Zr<sub>6</sub>RhPt in R-3 by r²SCAN => reflectance dip wavelength 660 nm, R at the reflectance dip 63 %
Ta<sub>3</sub>NbW<sub>2</sub> in P4/mmm by r²SCAN => Ta 5d partial density of states at the Fermi level per eV per Ta atom 0.73, Nb 4d partial density of states at the Fermi level per eV per Nb atom 1.10, W 5d partial density of states at the Fermi level per eV per W atom 0.80
ScTi<sub>2</sub>N<sub>2</sub> in Immm by r²SCAN => rigidity modulus 133 GPa, Young modulus 321 GPa, Poisson's ratio (μ) 0.21, ρ 4.54 g/cm3, bulk modulus under hydrostatic loading 177 GPa, universal elastic anisotropy index 0.21
panichiite (ammonium hexachlorostannate) by r²SCAN+rVV10 => computed min. direct gap 3.00 eV, computed band gap with SOC 2.98 eV
Mn<sub>2</sub>TaAl in P4/mmm by r²SCAN => bare Drude plasma energy 4.44 eV, minimum unscreened plasma energy over polarizations 4.10 eV, lowest plasmon energy 19.62 eV, fraction of incident sunlight absorbed by an opaque specimen 46 %, visible light transmittance of a 10 nm film 26 %, hyperbolic bandwidth 0.00 eV
CsPtF<sub>6</sub> in R-3m by r²SCAN => computed VBM–CBM gap 0.0 eV
Zr3GeO8 in I-42m by r²SCAN => K/μ 3.41, speed of longitudinal sound waves 7.14 km/s, shear sound velocity 3.28 km/s, average sound speed v<sub>avg</sub> 3.69 km/s, Debye characteristic temperature 495 K, minimum lattice thermal conductivity κ<sub>min</sub> 1.5 W/mK
Ca<sub>3</sub>MgCu<sub>3</sub> in P2<sub>1</sub>/m by r²SCAN => Drude plasma frequency 3.70 eV, square root of the mean-square Fermi velocity 4.88 ×10⁵ m/s, figure of merit ρ<sub>0λ</sub> 18.9 ×10⁻¹⁶ Ω m², smallest intraband plasma frequency 3.08 eV, largest principal value of ω<sub>p</sub> 4.40 eV, resistivity–mean free path product along the best axis 14.0 ×10⁻¹⁶ Ω m²